First-principles data

An O atom (bonded to 1 In and 2 Ga; 3.56 Å from the defect) at an O vacancy holding one H (charge -1; as H on metal; the missing O was bonded to 1 In, 1 Ga and 2 Zn; nearest metals Zn at 1.6 Å, Zn at 1.9 Å, Ga at 2.2 Å, In at 2.6 Å and Ga at 3.0 Å) in amorphous InGaZnO4 (cooled at 3 K/ps) was studied in r²SCAN (remark: such values missed their lab check; a learned potential made the glass; metals trap two of the electrons, and in HSE06 such forms are almost never as stable as charge +1; the sign means little, as η is near 1), where its NQCC C_Q for ¹⁷O equals 2.36 MHz and its quadrupolar asymmetry equals 0.99.